DFT results

orthorhombic Zn3Te2Se [Imm2, No. 44], temperature: 300
functional: GGA-PBEsol
lattice thermal conductivity along c at 300 K by the Boltzmann equation in PBEsol: 10.83 W/(m K)